Simulation summary

Compound, Symmetry, System, Functional, Remark, Result
cubic ZrN, Fm-3m, "Mn diffusing by the vacancy mechanism, on N's site, paired with a vacancy of N", optB86b-vdW on r2SCAN geometries, not checked against measurements; activation energies built on it missed their lab check, "migration energy for three-dimensional diffusion 2.48 eV; highest transition-state energy among the impurity hops, referenced to the ground-state impurity–vacancy complex 1.35 eV"
wurtzite GaN, -, "Sb on the N site (SbN), charge 0, atom: Sb with 4 Ga at 2.37 to 2.38 Å, part of the defect", r²SCAN, -, ground-state Bader charge of Sb -0.66 e
"amorphous mixed oxide of indium, gallium and zinc in the atomic proportions 1:3:6", -, hydroxyl's O at an O vacancy holding two H (charge +2), LAK ΔSCF on r2SCAN geometries, a learned potential made the glass; some sites aren't minima in HSE06; some sites include a lasting rearrangement of the glass, 1σ spread of the O 1s core-level binding-energy shift over 4 sites 0.39 eV
amorphous oxide of In and Zn in the atomic ratio 1:3, -, "In atom (bonded to 6 O; 3.32 Å from the defect) at an O vacancy (charge 0; the missing O was bonded to 1 In and 3 Zn; nearest metals Zn at 1.7 Å, Zn at 1.8 Å, In at 2.0 Å, Zn at 2.4 Å and In at 3.3 Å)", HSE06 on r2SCAN geometries, "such values missed their lab check, which had only other elements; a learned potential made the glass; the sign means little, as η is near 1", indium-115 quadrupolar coupling C_Q 147 MHz
α-quartz SiO2, P3221, "Bi on the Si site (BiSi), net spin 0 μB at charge +1 and 1 μB at charge 0", r²SCAN, "such barriers missed their lab check, and real ones can be far lower", "E_b,p (classical, CC diagram, q = 0 before capture) 0.00 eV; activation barrier for capture of a hole at charge 0, Marcus model 0.00 eV"
clean W(110), -, "phenol adsorbed, 1.13 nm² cell", r2SCAN+rVV10, -, E_ads of the molecule (negative = bound) -3.15 eV
"amorphous mixed oxide of indium, gallium and zinc in the atomic proportions 3:1:2", -, H that isn't a hydroxyl's at an O vacancy holding one H (charge 0; with one electron trapped on metals), HSE06 on r2SCAN geometries, not checked against measurements; a learned potential made the glass; such forms are almost never the stable ones; most sites may ionize in a larger cell, A_iso(¹H) (avg. of 4 sites) 56 MHz; lowest of 4 site values of the isotropic ¹H hyperfine parameter 17 MHz; maximum isotropic ¹H hyperfine coupling constant over 4 sites 98 MHz; spread (1 s.d.) of the isotropic hyperfine constant a_iso of ¹H among 4 sites 33 MHz
an isolated pair of neutral Be and W atoms, -, "lowest electronic state found, relative to the separate atoms", scalar-relativistic CCSD(T), not checked against measurements, interaction energy at a separation of 0.15 Å 8735.0 eV; interaction energy at a separation of 0.2 Å 4811.3 eV; interaction energy at a separation of 0.25 Å 2918.5 eV; interaction energy at a separation of 0.3 Å 1903.9 eV; interaction energy at a separation of 0.35 Å 1297.9 eV; interaction energy at a separation of 0.4 Å 907.5 eV
"NH2/NH-terminated amorphous Si3N4 (4.3 NH2/nm², 4.3 NH/nm²)", -, "reaction [C5H7O2]* + MoO2Br2 → Br* + [C5H7O2]MoO2Br at a full inhibitor layer of acetylacetone (enol) (bound by Hacac + NH2* → C5H7O2* + NH3; 3.4 per nm²), less one molecule per cell,, 1.16 nm² cell, gas at 10 Pa", transition-state theory on optB88-vdW//r2SCAN+rVV10, not checked against measurements; its edge-sharing tetrahedra may be unusually reactive; one patch of a glass that a learned potential made; the slab has a lower form; with estimated vibrations, "log10 of the net turnover frequency in s⁻¹ at 250 °C, neglecting competing reactions -16.4; log10 of the net turnover frequency in s⁻¹ at 400 °C, neglecting competing reactions -12.8; log10 of the net turnover frequency in s⁻¹ at 550 °C, neglecting competing reactions -10.5"
Cu2O, Pn-3m, interstitial Fe, HSE06, a lower state may be missing; the guest may have taken a host atom's site; a further charge may be stable; this method missed its lab check, highest thermodynamically stable charge state 2 e
clean Si-Co-Si trilayer-terminated CoSi2(111), -, "Si atom (bonded to O and 3 C) of intact adsorbed SiMe3(OH), coverage 0.91 per nm²", r2SCAN+rVV10, -, length of the Si–O bond 1.75 Å; minimum bond distance r_min(Si–C) 1.84 Å; largest bond length d(Si–C) 1.85 Å; height relative to the topmost heavy atom of the surface before adsorption 3.3 Å
orthorhombic Y2AlGe3, Pnma, "r2SCAN structure, axes b < a < c", GGA-PBEsol, -, "specific Sharvin conductance, (111) plane 0.282 ×10¹⁵ S/m²"
"freestanding HfO2 membrane with (011) faces and 4 cation layers, derived from the polar oIII polymorph (Pca2_1)", -, "polar axis c, with 1 × (OH⁻ added on the positive face and H⁺ added on the negative face) per 37 Å² cell", r2SCAN+rVV10, not checked against measurements; sensitive to the arrangement of H; the k-mesh can miss a band edge, ionization energy at the positive polar face 7.04 eV; ionization potential of the negatively polarized surface 5.88 eV; electron affinity (EA) on the face with positive polarisation charge 2.70 eV; P− surface electron affinity 1.53 eV; theoretical bandgap (counting any surface states) 4.35 eV
interstitial H in amorphous In-Ga-Zn oxide (In:Ga:Zn = 1:3:2), -, "charge +1, as a hydroxyl whose O is bonded to Ga at 1.88 Å, In at 2.14 Å, with the next O 1.64 Å from H", r²SCAN, a learned potential made the glass; this method's wavenumbers just missed their lab check, harmonic O-H stretching frequency 2876 cm⁻¹; O–H bond length 1.008 Å; net Bader charge of H 0.64 e
one silicon atom on suspended graphene containing a single carbon vacancy, -, -, RPBE-D3(0) on r2SCAN+rVV10 geometries, "r2SCAN+rVV10 missed the one such barrier measured; partly strain, at r2SCAN+rVV10's lattice constant", saddle-point energy for passage through the sheet relative to the isolated atom -6.69 eV
clean Mo(110), -, "reaction SiMe2(nBu)(NMe2) → SiMe2(nBu)* + NMe2* (SiMe2(nBu)(NMe2) = butyl(dimethylamino)dimethylsilane), 1.12 nm² cell", optB88-vdW//r2SCAN+rVV10, not checked against measurements, "energy change from isolated reactants to adsorbed products, surface annealed -2.03 eV"
gas-phase reaction CH3C(CH3)NH → CH3C(CH3)N + H, -, -, r2SCAN+rVV10//PBE0-D3(BJ), not checked against measurements, enthalpy of reaction at 298 K 359.1 kJ mol⁻¹
gas-phase dissociative electron attachment e⁻ + SbH2(OEt) → SbH(OEt) + H⁻, -, -, PBE0-D3(BJ)//ωB97X-D3(BJ), not checked against measurements, 0 K thermochemical limit for the reaction 2.07 eV
cyclo[C(CH3)(SiI)CHCHCHCH] adsorbed on Si-terminated ZrSi2(021) (axes c < a < b), -, -, rev-vdW-DF2, this method missed its lab check, "reaction energy of formation from gaseous CH4, SiH4, HI and H2 4.37 eV"
gas-phase reaction BiHCl2 → BiCl2 + H, -, -, a collision-limit estimate on r2SCAN-D4//PBE0-D3(BJ), not checked against measurements, log10 of an upper bound on the high-pressure rate constant in s⁻¹ at 200 °C -7.7; log10 of an upper bound on the high-pressure rate constant in s⁻¹ at 300 °C -3.5; log10 of an upper bound on the high-pressure rate constant in s⁻¹ at 400 °C -0.5
tetragonal (P42/nmc) Hf0.25Zr0.75O2 with uncompensated O vacancies on 4.69% of the O sites, -, "stress-free, one quasi-random Zr24Hf8O61 cell", r2SCAN+rVV10, not checked against measurements, shortest pseudocubic lattice parameter 5.063 Å; intermediate pseudocubic lattice parameter 5.070 Å; largest of the three pseudocubic cell lengths 5.177 Å
first transition state in the aqueous cleavage of the Si-N bond of Si(NH2)2(OH)-NH2 (a cluster model of silicon nitride) by water, -, "3 further explicit waters, in pure water, associative path; at this point: Si-O forms and 2 H transfers", ωB97M-V/SMD//B3LYP-D4, -, Wiberg bond index (WBI) for the Si-N bond to the departing group 0.44; IAO atomic charge at the Si centre 1.75 e; intrinsic atomic orbital (IAO) charge of the departing nitrogen -0.76 e; Wiberg bond index of the forming Si–O bond 0.36
Mo_Ta in a-Ta2N, -, mean over sites, PBEsol on r2SCAN geometries, not checked against measurements; a learned potential made the glass; sites were chosen for an easy hop of the host's atom, "vacancy binding energy, E_b, with a neighbouring Ta vacancy (positive if attractive) -0.13 eV; migration barrier into a neighboring Ta vacancy 0.54 eV; ΔQ relative to Ta self-diffusion (ΔE_m − E_b, vacancy mechanism, E_b > 0 for attraction) -0.01 eV"
"slab model of the monoclinic ZrO2 (-111) surface (P21/c, free-standing, 5 cation layers)", -, with 3 NH3 taken up on each face per 44 Å² cell, r2SCAN+rVV10, not checked against measurements, cation Bader charge averaged over cation layer 1 on both sides (layer 1 = outermost) 2.66 e; cation Bader charge averaged over cation layer 2 on both sides (layer 1 = outermost) 2.67 e; cation Bader charge averaged over cation layer 3 on both sides (layer 1 = outermost) 2.68 e
gas-phase reaction WMe6 + NH3 → WMe5(NH2) + CH4, -, -, transition-state theory on CCSD(T)//PBE0-D3(BJ), not checked against measurements; the barrier from the reactants' complex may be much higher, log10 k_eff (s⁻¹) per molecule at 100 Pa co-reactant pressure and 200 °C -5.4; log10 k_eff (s⁻¹) per molecule at 100 Pa co-reactant pressure and 300 °C -4.1; log10 k_eff (s⁻¹) per molecule at 100 Pa co-reactant pressure and 400 °C -3.2
H interstitial defect in amorphous Ga2O3, -, mean over sites, HSE06, a learned potential made the glass; not checked against measurements; the RPA puts such levels lower in energy, "(+/-) CTL below the CBM -0.04 eV; CTL (+1/-1) depth from the CBM, including any downhill hop at each charge -0.04 eV; E_CBM − ε(+1/-1) (hydride only for q = -1) -0.17 eV"
gas-phase silyl group transfer between ZnCl2 and Si2H6 producing Zn(SiH3)Cl and SiH3Cl, -, -, transition-state theory with Eckart tunneling on ωB97M-V//ωB97X-D3(BJ), not checked against measurements, log10(k_∞/k_coll) at 100 °C -20.5; log10(k_∞/k_coll) at 200 °C -16.9; log10(k_∞/k_coll) at 300 °C -14.6; log10(k_∞/k_coll) at 400 °C -13.0
an adlayer of CH3C on N-terminated ε-TaN(10-11), -, 1.12 nm² cell, optB88-vdW//rev-vdW-DF2, "not checked against measurements; the surface itself rearranges; a forced packing, past saturation", "average formation energy per adsorbed species at 11.6 per square nanometre, relative to CH4 and H2 in the gas phase 2.54 eV"
Ir atom dissolved interstitially in amorphous Cu50Zr50, -, "relaxed from the largest voids, mean over sites", PBEsol on r2SCAN geometries, the same calculation in r2SCAN missed its lab check; a learned potential made the glass; some hops end in hardly any well; other atoms move most in some hops; single hops understate the barrier to diffusion, lowest hopping barrier (single jump) 0.55 eV
gas-phase ion-pair formation e⁻ + InCp → In⁺ + Cp⁻ + e⁻, -, -, CCSD(T)//ωB97X-D3(BJ), not checked against measurements, 0 K thermochemical limit for the reaction 7.18 eV
gaseous W(O)H2⁻, -, "doublet, anion of: dihydridooxotungsten", ωB97X-D3(BJ), a ground state's spin is unsure, d(W–O) 1.696 Å; center-to-ligand W-H separation 1.780 Å; ∠H–W–H 133 deg; angle subtended at W by H and O 114 deg
CH3CH(CH3)O adsorbed on Al-terminated γ-TiAl(110), -, 1.37 nm² cell, r2SCAN+rVV10//rev-vdW-DF2, not checked against measurements; the surface itself rearranges; the slab's lower magnetic state isn't used, "mean formation energy per adsorbate at 5.1 per nm², referenced to CH4(g), H2O(g) and H2(g) 1.19 eV; mean formation energy per adsorbate at 5.8 per nm², referenced to CH4(g), H2O(g) and H2(g) 1.44 eV"